Simulation summary

[r²SCAN] amorphous indium gallium zinc oxide with an atomic ratio of In:Ga:Zn = 2:3:1, Zn atom (neighbours O at 1.89, 1.94, 1.96 and 2.34 Å; nearest metal Ga at 2.89 Å), quenched structure 3, no defects (remark: not checked against measurements; a learned potential made the glass): Zn 1s binding energy shift in the initial-state approximation, relative to the Zn mean in the pristine film = -0.11 eV
[r²SCAN] amorphous In-Ga-Zn oxide (In:Ga:Zn = 3:1:2), Zn atom (bonded to 4 O; 2.89 Å from the defect) at an O vacancy with one H 2.8 Å away (charge -1; as H on metal; the missing O was bonded to 1 In, 1 Ga and 2 Zn; the metals nearest to the vacant site are Ga at 1.5 Å, In at 1.8 Å, Zn at 2.7 Å, Zn at 2.9 Å and Zn at 3.0 Å) (remark: not checked against measurements; a learned potential made the glass; it may ionize in a larger cell; metals trap two of the electrons, and in HSE06 such forms are almost never as stable as charge +1; without the cell's charged background, about 0.2 eV higher per unit of positive charge; with the core hole its sign may differ): Zn 1s binding energy shift in the initial-state approximation, relative to the Zn mean in the pristine film = -0.04 eV, Zn 1s binding energy shift without final-state effects, relative to the same atom in the absence of the defect = 0.02 eV
[r²SCAN] amorphous indium gallium zinc oxide with an atomic ratio of In:Ga:Zn = 3:1:1, Zn atom (bonded to 4 O; 2.35 Å from the defect) at an O vacancy (charge 0; the missing O was bonded to 2 In and 2 Zn; nearest metals In at 1.6 Å, In at 1.8 Å, Zn at 2.3 Å, Zn at 2.5 Å and Zn at 3.2 Å) (remark: not checked against measurements; a learned potential made the glass; includes a lasting rearrangement of the glass; with the core hole its sign may differ): Zn 1s binding energy shift in the initial-state approximation, relative to the Zn mean in the pristine film = 0.24 eV, Zn 1s binding energy shift without final-state effects, relative to the same atom in the absence of the defect = 0.53 eV
[r²SCAN] amorphous indium gallium zinc oxide with an atomic ratio of In:Ga:Zn = 1:1:2, Zn atom (bonded to 5 O; 3.77 Å from the defect) at interstitial H (charge -1; as H on metal; nearest metals Ga at 1.7 Å, Zn at 1.8 Å, Zn at 2.3 Å, Ga at 2.4 Å and Ga at 3.5 Å) (remark: not checked against measurements; a learned potential made the glass; usually not the lowest form at this charge; without the cell's charged background, about 0.2 eV higher per unit of positive charge; with the core hole its sign may differ): Zn 1s binding energy shift in the initial-state approximation, relative to the Zn mean in the pristine film = 0.07 eV, Zn 1s binding energy shift without final-state effects, relative to the same atom in the absence of the defect = -0.07 eV
[r²SCAN] amorphous In-Zn oxide (In:Zn = 1:5), Zn atom (bonded to 4 O; 3.47 Å from the defect) at an O vacancy holding one H (charge +1; as H on metal; the missing O was bonded to 1 In and 3 Zn; nearest metals Zn at 2.1 Å, Zn at 2.2 Å, Zn at 2.4 Å, In at 2.4 Å and Zn at 3.1 Å) (remark: not checked against measurements; a learned potential made the glass; without the cell's charged background, about 0.2 eV higher per unit of positive charge; with the core hole its sign may differ): Zn 1s binding energy shift in the initial-state approximation, relative to the Zn mean in the pristine film = -0.52 eV, Zn 1s binding energy shift without final-state effects, relative to the same atom in the absence of the defect = -0.41 eV
[r²SCAN] amorphous Ga-Zn-O with Ga:Zn = 5:1, Zn atom (bonded to 4 O; 3.05 Å from the defect) at an O vacancy with one H 2.9 Å away (charge -1; as H on metal; the missing O was bonded to 3 Ga; the metals nearest to the vacant site are Ga at 1.6 Å, Ga at 1.6 Å, Ga at 2.1 Å, Ga at 3.4 Å and Ga at 3.4 Å) (remark: not checked against measurements; a learned potential made the glass; metals trap two of the electrons; without the cell's charged background, about 0.2 eV higher per unit of positive charge; with the core hole its sign may differ): Zn 1s binding energy shift in the initial-state approximation, relative to the Zn mean in the pristine film = -0.33 eV, Zn 1s binding energy shift without final-state effects, relative to the same atom in the absence of the defect = -0.40 eV
[r²SCAN] amorphous Ga-Zn-O with Ga:Zn = 1:1, Zn atom (bonded to 4 O; 2.68 Å from the defect) at interstitial H (charge +1; as a hydroxyl; nearest metals Zn at 2.4 Å, Zn at 2.4 Å, Zn at 2.4 Å, Zn at 2.7 Å and Ga at 2.7 Å) (remark: not checked against measurements; a learned potential made the glass; without the cell's charged background, about 0.2 eV higher per unit of positive charge; with the core hole its sign may differ): Zn 1s binding energy shift in the initial-state approximation, relative to the Zn mean in the pristine film = 0.18 eV, Zn 1s binding energy shift without final-state effects, relative to the same atom in the absence of the defect = -0.06 eV
[r²SCAN] amorphous indium gallium zinc oxide with an atomic ratio of In:Ga:Zn = 1:4:1, Zn atom (bonded to 4 O; 3.10 Å from the defect) at an O vacancy holding one H (charge +1; as H on metal; the missing O was bonded to 1 In, 1 Ga and 1 Zn; nearest metals Ga at 2.1 Å, Zn at 2.1 Å, In at 2.7 Å, Ga at 2.7 Å and Zn at 3.1 Å) (remark: not checked against measurements; a learned potential made the glass; without the cell's charged background, about 0.2 eV higher per unit of positive charge; with the core hole its sign may differ): Zn 1s binding energy shift in the initial-state approximation, relative to the Zn mean in the pristine film = 0.06 eV, Zn 1s binding energy shift without final-state effects, relative to the same atom in the absence of the defect = 0.04 eV
[r²SCAN] amorphous indium gallium zinc oxide with an atomic ratio of In:Ga:Zn = 10:1:1, Zn atom (bonded to 4 O; 2.91 Å from the defect) at interstitial H (charge -1; as a hydroxyl; nearest metals In at 2.7 Å, In at 2.8 Å, Zn at 2.9 Å, In at 3.2 Å and In at 3.3 Å) (remark: not checked against measurements; a learned potential made the glass; it may ionize in a larger cell; metals trap two of the electrons, and in HSE06 such forms are almost never as stable as charge +1; without the cell's charged background, about 0.2 eV higher per unit of positive charge; with the core hole its sign may differ): Zn 1s binding energy shift in the initial-state approximation, relative to the Zn mean in the pristine film = -0.07 eV, Zn 1s binding energy shift without final-state effects, relative to the same atom in the absence of the defect = -0.07 eV
[r²SCAN] amorphous indium gallium zinc oxide with an atomic ratio of In:Ga:Zn = 2:1:2, Zn atom (bonded to 4 O; 3.71 Å from the defect) at an O vacancy (charge +2; the missing O was bonded to 2 In, 1 Ga and 1 Zn; nearest metals Ga at 2.1 Å, Zn at 2.4 Å, In at 2.4 Å, In at 2.7 Å and Ga at 3.0 Å) (remark: not checked against measurements; a learned potential made the glass; includes a lasting rearrangement of the glass; without the cell's charged background, about 0.2 eV higher per unit of positive charge; with the core hole its sign may differ): Zn 1s binding energy shift in the initial-state approximation, relative to the Zn mean in the pristine film = 0.42 eV, Zn 1s binding energy shift without final-state effects, relative to the same atom in the absence of the defect = 0.01 eV
[r²SCAN] amorphous Ga-Zn-O with Ga:Zn = 1:2, Zn atom (bonded to 5 O; to 4 O without the defect; 3.55 Å from the defect) at an O vacancy (charge +2; the missing O was bonded to 2 Ga and 2 Zn; nearest metals Zn at 2.1 Å, Ga at 2.2 Å, Ga at 2.5 Å, Zn at 2.6 Å and Zn at 3.1 Å) (remark: not checked against measurements; a learned potential made the glass; includes a lasting rearrangement of the glass; without the cell's charged background, about 0.2 eV higher per unit of positive charge; with the core hole its sign may differ): Zn 1s binding energy shift in the initial-state approximation, relative to the Zn mean in the pristine film = -0.22 eV, Zn 1s binding energy shift without final-state effects, relative to the same atom in the absence of the defect = 0.00 eV
[r²SCAN] amorphous InGaZnO4 generated with a cooling rate of 270 K/ps, Zn atom (bonded to 4 O; 2.63 Å from the defect) at an O vacancy with one H 3.6 Å away (charge -1; as H on metal; the missing O was bonded to 2 In and 1 Ga; the metals nearest to the vacant site are Zn at 1.5 Å, In at 1.9 Å, Zn at 2.1 Å, Zn at 2.6 Å and Ga at 3.0 Å) (remark: not checked against measurements; a learned potential made the glass; metals trap two of the electrons, and in HSE06 such forms are almost never as stable as charge +1; includes a lasting rearrangement of the glass; without the cell's charged background, about 0.2 eV higher per unit of positive charge; with the core hole its sign may differ): Zn 1s binding energy shift in the initial-state approximation, relative to the Zn mean in the pristine film = 0.40 eV, Zn 1s binding energy shift without final-state effects, relative to the same atom in the absence of the defect = 0.34 eV